Simulation summary

anatase (titanium(IV) oxide), complex formed by magnesium incorporated on the titanium sublattice and an oxygen vacancy defect (MgTi–VO), charge 0, atom: Ti with 5 O at 1.77 to 2.01 Å, 2.2 Å from the defect; DFT (r2SCAN); Bader charge of Ti (ground state): 2.24 e; change in the Bader charge of Ti (from the perfect crystal): -0.09 e
clean (100)-oriented TiN surface, surface Ti atom (bonded to 5 N, and to N of the adsorbate; level with the adsorbate-free surface's top heavy atom; one of 2 alike) beside the adsorbed product of the step SiMe2(NMe2)2 → SiMe2(NMe2)* + NMe2*, 0.86 nm⁻² coverage; r²SCAN on r²SCAN+rVV10 geometries (remark: the product may have lower forms); Bader charge of Ti (ground state): 1.89 e; Bader charge of Ti (with the core hole, counting its charge): 1.51 e; range of the initial-state Ti 2p3/2 shifts over the like atoms (highest less lowest): 0.11 eV
bare C54-phase TiSi2(001), surface Ti atom (bonded to 8 Si, and to 5 C of the adsorbate; 0.5 Å above the adsorbate-free surface's top heavy atom) beside reacted Pt(MeCp)Me3 (split into C3H9Pt (on Si and Ti) and C6H7 (on Ti)), 0.64 nm⁻² coverage; r²SCAN on r²SCAN+rVV10 geometries (remark: the thin slab distorts; the surface is metastable, as it has a lower form; other products may be lower); Bader charge of Ti (ground state): 1.37 e; Bader charge of Ti (with the core hole, counting its charge): 0.98 e
TiN(001)/a-HfO2/TiN(001) stack with 5.2 extra O atoms per nm², Ti atom (bonded to 5 N at 2.05 to 2.16 Å and 1 Cl at 2.43 Å; bonded to the added Cl; in the electrode's outer plane) at interstitial Cl (2.3 Å into the amorphous HfO2 from the electrode's outer plane) in a stack; DFT (r2SCAN) (remark: one small model of the interface; the stack has a lower, rebuilt form; includes a wider rearrangement of the stack); Bader charge of Ti (ground state): 1.99 e